orthorhombic As1 In5 N1 P3 in Imm2 by r2SCAN (remark: doubtful: the gap is so narrow that the bands may be inverted) → harmonic mean of the directional hole effective masses 0.064 m₀
Hf4CN3 in R-3m, neutral Hf vacancy (next to 3 C and 3 N), 32-atom cell by SCAN → density of states N(E) averaged over approximately EF ± 0.4 eV 0.227 states/eV per atom